DFT results

- Ir2SbAsS2 [P2_1]: rSCAN (remark: doubtful: it includes the strain energy of another functional's geometry) mixing energy relative to IrSbS and IrAsS in the P213 structure 33.09 meV per atom